Simulation summary

At the PET-OMat-S (machine-learned potential) level, tetragonal W2Rh3Zn [P4/mmm] (remark: without LO-TO splitting) shows a highest optical phonon frequency at Γ of 223 cm^-1.